Simulation summary

| Compound | Space group | Case | Functional | Remark | Workfunction [eV] |
|---|---|---|---|---|---|
| NaCl-type cerium monoxide(0 0 1) slab | - | 14.8 Å film | GGA-PBEsol | - | 2.26 |
| orthorhombic AgCu₆(1 1 0) slab | Immm, no. 71 | 6.3 Å film | SG4 | - | 4.66 |
| IrNiO₄ | - | thin film exposing the (010) face, about 12 Å thick ({110} on the underlying tetragonal axes) | r²SCAN | doubtful | 6.87 |
| Sc6GeTe5 | C2/m | (100) surface, 10.0 Å film | GGA-PBEsol | - | 3.45 |
| Y3C2 | R-3m | (11-20) surface, 5.4 Å film | vdW-DF3-opt2 | - | 3.21 |
| MoReS4 | Pc | sheet, 2 layers | WC | - | 4.42 |
| rhombohedral Zr₃NbC₂N₂(112̄0) slab | R3̄m, no. 166 | 6.4 Å film | r2SCAN+SOC | - | 3.22 |
| tetragonal Hf₄AlP(1 0 0) slab | I422, no. 97 | 9.8 Å film | HSE | - | 3.11 |